PBEsol gives the (11-20) surface of B3AlN4 in P3m1 (6.7 Å film) a valence band maximum below the vacuum level of 5.41 eV.
r2SCAN gives the hexagonal lutetium (0001) surface in P63/mmc (21.9 Å film) an average DOS within approximately ±0.2 eV of the Fermi level of 1.973 states/eV per atom.
PBEsol predicts that the (001) surface of ferrite (iron) (8.5 Å film) has a net spin moment of 2.48 Bohr magnetons per atom.
LDA gives rhombohedral SiSn in R-3m an average DOS within approximately ±0.4 eV of the Fermi level of 0.247 states/eV per atom.
revPBE predicts that a neutral S interstitial in CdHgS2 in P3m1 (36-atom cell) has a calculated HOMO-LUMO gap of 0.043 eV.
PBEsol gives the orthorhombic SrSnS3 (010) surface in Pnma (5.8 Å film) an average distance from each atom to its closest neighbor of 2.523 Å, a film thickness (nucleus to nucleus) of 6.545 Å and a minimum nearest-neighbour distance of 2.341 Å.
PBEsol predicts that the tetragonal nickel disilicide (100) surface in I4/mcm (11.0 Å film) has an average DOS within approximately ±0.2 eV of the Fermi level of 0.312 states/eV per atom.
LDA gives a sheet of Hf2VSe6 a calculated E_gap of 0.00 eV.
PBE predicts that the orthorhombic Ti3CN2 (001) surface in Immm (4.5 Å film) (remark: doubtful: it includes the strain energy of another functional's geometry) has a surface formation energy of 2.76 J/m².
PBEsol predicts that the monoclinic B3Al2As5 (100) surface in C2 (12.4 Å film) (remark: doubtful: it includes the strain energy of another functional's geometry) has a surface formation energy of 1.39 J/m².
r2SCAN predicts that a gallium-on-beryllium substitution in trigonal BeCdHgSe3 in P3m1 (1 in 4) (remark: doubtful: the moment doesn't fit the electron count, so bands are partly filled on this k-mesh) has a cell spin magnetic moment of 0.667 Bohr magnetons and a maximum spin magnetic moment on a single atom of 0.146 Bohr magnetons.
r2SCAN predicts that a neutral sulfur-on-selenium antisite (site 1 of 5) in trigonal Cd3Hg3SSe5 in P3m1 (36-atom cell) has an average outward breathing displacement of the defect's nearest neighbours of -0.088 Å and a largest displacement of a host atom of 0.110 Å.
PBEsol gives a (001) surface slab of titanium digermanide (about 11 Å thick, with Nb for the outermost Ti) a work function Φ of 4.25 eV.
PBEsol predicts that the tetragonal Sc2Ni2Sn (100) surface in P4/mbm (10.5 Å film) has a calculated E_gap of 0.00 eV.
LDA predicts that a sheet of BiSbTe3 in P2/m (2 layers) (remark: doubtful: it includes the strain energy of another functional's geometry) has a cleavage energy Ecl of 0.20 J/m².
PET-OMat-S (machine-learned potential) predicts that orthorhombic Ir2Co3 in Immm has a lowest optical phonon frequency at Γ (imaginary shown as negative) of 115.3 cm⁻¹.